Computed values

r2SCAN + Boltzmann transport with a constant mean free path gives CrGa4 (Im-3m) (r2SCAN structure) (remark: not checked against measurements) an orbital magnetoresistance with the field perpendicular to the current (three-axis average, field × mean free path = 100 T nm) of 2.8 %, an orbital magnetoresistance with the field perpendicular to the current (three-axis average, field × mean free path = 1000 T nm) of 130 %, a three-axis-averaged longitudinal orbital magnetoresistance at Bλ = 100 T·nm of 0.92 % and a three-axis-averaged longitudinal orbital magnetoresistance at Bλ = 1000 T·nm of 12 %.

LAK + Boltzmann transport with a constant mean free path predicts that LaRu<sub>2</sub>Ge<sub>2</sub> (I4/mmm, No. 139) (r²SCAN geometry) (remark: not checked against measurements) has an orbital magnetoresistance with the field perpendicular to the current (three-axis average, field × mean free path = 100 T nm) of 0.53 %, an orbital magnetoresistance with the field perpendicular to the current (three-axis average, field × mean free path = 1000 T nm) of 19 %, a three-axis-averaged longitudinal orbital magnetoresistance at Bλ = 100 T·nm of 0.14 % and a three-axis-averaged longitudinal orbital magnetoresistance at Bλ = 1000 T·nm of 2.9 %.

r2SCAN with spin–orbit coupling + Boltzmann transport with a constant mean free path predicts that Nb2Se (C2/m) (r2SCAN structure, axes b < c < a) (remark: not checked against measurements) has an orbital magnetoresistance with the field perpendicular to the current (three-axis average, field × mean free path = 100 T nm) of 3.4 %, an orbital magnetoresistance with the field perpendicular to the current (three-axis average, field × mean free path = 1000 T nm) of 91 %, a three-axis-averaged longitudinal orbital magnetoresistance at Bλ = 100 T·nm of 1.6 % and a three-axis-averaged longitudinal orbital magnetoresistance at Bλ = 1000 T·nm of 41 %.

r2SCAN + Boltzmann transport with a constant mean free path predicts that Pd<sub>5</sub>SnSi (P4/mmm, No. 123) (r²SCAN geometry) (remark: not checked against measurements) has an orbital magnetoresistance with the field perpendicular to the current (three-axis average, field × mean free path = 100 T nm) of 2.8 %, an orbital magnetoresistance with the field perpendicular to the current (three-axis average, field × mean free path = 1000 T nm) of 62 %, a three-axis-averaged longitudinal orbital magnetoresistance at Bλ = 100 T·nm of 0.73 % and a three-axis-averaged longitudinal orbital magnetoresistance at Bλ = 1000 T·nm of 17 %.